Calculated properties

When TaNiB in #164 is calculated with r2SCAN, the bulk modulus is 209 GPa.
When tellurium(VI) oxide in #167 is calculated with r2SCAN+rVV10, the bulk modulus is 118 GPa.